DFT results

HSE06-D3(BJ)//r2SCAN+rVV10 gives the reaction O-H* + MoCl5 → O-MoCl4* + HCl at a full inhibitor layer of 3-hexyne (bound by hexyne + H* → C6H11*; 2.5 per nm²), less one molecule per cell, on amorphous HfO2 with 6.7 OH/nm² (1.19 nm² cell) (remark: not checked against measurements; one patch of a glass that a learned potential made) an overall reaction energy, separated reactants to separated products of -1.65 eV.
RPBE + transition-state theory with r2SCAN vibrations predicts that Al on Ta's site paired with one Ta vacancy in Al3Ta (I4/mmm) (D022 structure) (remark: the same calculation in r2SCAN missed its lab check on diffusion in compounds) has a log10(D_defect,c / cm² s⁻¹) at 300 °C of -43.8.
PBE0-D3(BJ)//ωB97X-D3(BJ) gives O atom elimination from SbOBr3 upon gas-phase electron capture to leave the SbBr3⁻ anion (remark: not checked against measurements) a minimum energy thermochemically required for the reaction at 0 K of 0.21 eV.
HSE06 gives the (Ge_Al + C_N) complex in AlN (in its lowest form at each charge) (remark: not checked against measurements) a Fermi level above EV at which the stable charge state changes between 0 and -2, for a hydrostatic volume change of -1.5% of 5.474 eV, a Fermi level above EV at which the stable charge state changes between 0 and -2, for a hydrostatic volume change of +1.5% of 5.313 eV, a Fermi level above EV at which the stable charge state changes between 0 and -2, with -2% biaxial strain in the (001) plane of 5.632 eV, a Fermi level above EV at which the stable charge state changes between 0 and -2, with +2% biaxial strain in the (001) plane of 5.115 eV, a thermodynamic transition level (0/-2) relative to the valence band maximum, uniaxial stress along [100] giving -1% strain, energetically preferred orientation of 5.440 eV and a thermodynamic transition level (0/-2) relative to the valence band maximum, uniaxial stress along [100] giving +1% strain, energetically preferred orientation of 5.336 eV.
PBEsol ΔSCF on HSE06 geometries gives a Si atom (bonded to 2 O at 1.61 to 1.62 Å and 2 Si at 2.31 to 2.35 Å; bonded to the added O; 0.8 Å into the Si0.75Ge0.25 from the interface) at interstitial O (charge 0; 0.3 Å into the Si0.75Ge0.25 from the interface) in a stack of SiO2 on (110)-oriented Si0.75Ge0.25 strained to match the silicon lattice (remark: atoms' shifts narrowly missed their lab check; one small model of the interface; the frozen core made Si's shifts 12% too large in test molecules) a Si 2p core-level shift (CLS) referenced to the same atom in the defect-free cell of 0.58 eV, a Si 2p binding-energy shift excluding final-state screening, vs. the same atom with no defect of 0.19 eV and a Si 2p chemical shift due to final-state effects, relative to the same atom in the defect-free system of 0.39 eV.
r2SCAN+rVV10 predicts that polar orthorhombic (space group No. 29) Hf0.5Zr0.5O2 co-substituted with Y (6.25% of cation sites) and Gd (6.25% of cation sites) plus compensating O-site vacancies (3.12% of O sites) (stress-free, one quasi-random Hf14Zr14Y2Gd2O62 cell, single domain, axis 1 the long one and 3 along the polarization as counted from fluorite) (remark: not checked against measurements) has an elastic stiffness C44 of 75 GPa, an elastic stiffness C55 of 63 GPa and an elastic stiffness C66 of 100 GPa.
RPBE//rev-vdW-DF2 predicts that breakdown of CHCCCHCHC already adsorbed on iridium (211) into CCHCHC* and CHC* has a transition-state energy relative to the adsorbed reactant of 1.23 eV.
r2SCAN+rVV10 predicts that w-GaN with Be at 18.8% of the metal sites and charge-balancing vacancies at 6.25% of the N sites (stress-free, one quasi-random Ga39Be9N45 cell) has a crystal volume per cation-sublattice site of 21.76 Å3, an axial ratio of 1.624 and a u_avg (wurtzite internal parameter) of 0.3783.